Simulation summary

formula; space group; functional; remark; result
In3 Se8 Y3 Zr1; No. 166; HSE06 + spin-orbit coupling; -; "intrinsic charge-carrier density (ni, 300 K) 1e+15 cm^-3; intrinsic charge-carrier density (ni, 600 K) 3e+17 cm^-3; intrinsic charge-carrier density (ni, 900 K) 2.6e+18 cm^-3"
α-arsenic telluride; -; HSE06 + spin-orbit coupling; -; "intrinsic charge-carrier density (ni, 300 K) 1e+14 cm^-3; intrinsic charge-carrier density (ni, 600 K) 1.3e+17 cm^-3; intrinsic charge-carrier density (ni, 900 K) 2.4e+18 cm^-3"
Ba2AuAs; Fm-3m; HSE06 + spin-orbit coupling; -; "intrinsic charge-carrier density (ni, 600 K) 2.2e+16 cm^-3; intrinsic charge-carrier density (ni, 900 K) 7e+17 cm^-3"
ordered Sr0.5Ca0.5MgSn; No. 156; HSE06 + spin-orbit coupling; -; "intrinsic charge-carrier density (ni, 300 K) 1.6e+20 cm^-3; intrinsic charge-carrier density (ni, 600 K) 1.8e+20 cm^-3; intrinsic charge-carrier density (ni, 900 K) 2.1e+20 cm^-3"
YSc2N3; P-3m1; r2SCAN + spin-orbit coupling; The undoped crystal's own electrons and holes change the coefficient by 10 μV/K or more up to 10¹⁹ per cm³ at 600 K and up to 10²⁰ at 900 K, and the second set's often at heavier doping and lower temperature too. Those values, of which some even have their sign reversed, hang on the gap, and on giving electrons and holes the same relaxation time. r2SCAN usually makes a gap too narrow. HSE06 gives these bands a gap of 0.91 eV; "intrinsic charge-carrier density (ni, 300 K) 1.5e+16 cm^-3; intrinsic charge-carrier density (ni, 600 K) 1.5e+18 cm^-3; intrinsic charge-carrier density (ni, 900 K) 9.7e+18 cm^-3"
PtS-type platinum(II) oxide; -; r2SCAN + spin-orbit coupling; The undoped crystal's own electrons and holes change the coefficient by 10 μV/K or more up to 10²⁰ per cm³ at 300 K, up to 10²¹ at 600 K and up to 10²¹ at 900 K, and the second set's often at heavier doping and lower temperature too. Those values hang on the overlap, and on giving electrons and holes the same relaxation time. r2SCAN can close a real gap; "intrinsic charge-carrier density (ni, 300 K) 1.2e+20 cm^-3; intrinsic charge-carrier density (ni, 600 K) 2.6e+20 cm^-3; intrinsic charge-carrier density (ni, 900 K) 4.6e+20 cm^-3"
MgSnSb2; I-42d; HSE06 + spin-orbit coupling; -; "intrinsic charge-carrier density (ni, 600 K) 2.7e+15 cm^-3; intrinsic charge-carrier density (ni, 900 K) 1.4e+17 cm^-3"
Be1 Sb2 Sn1; No. 122; HSE06 + spin-orbit coupling; -; "intrinsic charge-carrier density (ni, 300 K) 4e+15 cm^-3; intrinsic charge-carrier density (ni, 600 K) 5.3e+17 cm^-3; intrinsic charge-carrier density (ni, 900 K) 3.8e+18 cm^-3"
Bi1 O3 Sr1; No. 167; r2SCAN + spin-orbit coupling; The undoped crystal's own electrons and holes change the coefficient by 10 μV/K or more up to 10²¹ per cm³ at 300 K, up to 10²¹ at 600 K and up to 10²¹ at 900 K, and the second set's often at heavier doping and lower temperature too. Those values hang on the overlap, and on giving electrons and holes the same relaxation time. r2SCAN can close a real gap. HSE06 gives these bands no gap; "intrinsic charge-carrier density (ni, 300 K) 9.3e+20 cm^-3; intrinsic charge-carrier density (ni, 600 K) 9.9e+20 cm^-3; intrinsic charge-carrier density (ni, 900 K) 1.1e+21 cm^-3"
HfZr3S8; R-3m; r2SCAN + spin-orbit coupling; The undoped crystal's own electrons and holes change the coefficient by 10 μV/K or more up to 10¹⁸ per cm³ at 900 K, and the second set's often at heavier doping and lower temperature too. Those values hang on the gap, and on giving electrons and holes the same relaxation time. r2SCAN usually makes a gap too narrow. HSE06 gives these bands a gap of 1.60 eV; "intrinsic charge-carrier density (ni, 600 K) 3.5e+15 cm^-3; intrinsic charge-carrier density (ni, 900 K) 2.4e+17 cm^-3"
AgCuHgSiS4; I-4; HSE06 + spin-orbit coupling; -; intrinsic charge-carrier density (ni, 900 K) 9.3e+15 cm^-3
ordered ZnTe0.5Se0.5; No. 156; r2SCAN + spin-orbit coupling; The undoped crystal's own electrons and holes change the coefficient by 10 μV/K or more up to 10¹⁸ per cm³ at 900 K, and the second set's often at heavier doping and lower temperature too. Those values hang on the gap, and on giving electrons and holes the same relaxation time. r2SCAN usually makes a gap too narrow. HSE06 gives these bands a gap of 1.21 eV; "intrinsic charge-carrier density (ni, 600 K) 5.7e+15 cm^-3; intrinsic charge-carrier density (ni, 900 K) 1.4e+17 cm^-3"
Al3 C3 Y1; No. 194; HSE06 + spin-orbit coupling; -; "intrinsic charge-carrier density (ni, 300 K) 1.2e+14 cm^-3; intrinsic charge-carrier density (ni, 600 K) 1.2e+17 cm^-3; intrinsic charge-carrier density (ni, 900 K) 1.7e+18 cm^-3"
N6 Sc5 Y1; No. 12; HSE06 + spin-orbit coupling; -; "intrinsic charge-carrier density (ni, 600 K) 5.5e+15 cm^-3; intrinsic charge-carrier density (ni, 900 K) 2.3e+17 cm^-3"
Cu1 Mg1 Te3 Y1; No. 11; HSE06 + spin-orbit coupling; -; "intrinsic charge-carrier density (ni, 600 K) 5.9e+15 cm^-3; intrinsic charge-carrier density (ni, 900 K) 2.1e+17 cm^-3"
Ba2 In1 Sb1 Se5; No. 36; HSE06 + spin-orbit coupling; -; intrinsic charge-carrier density (ni, 900 K) 9.5e+15 cm^-3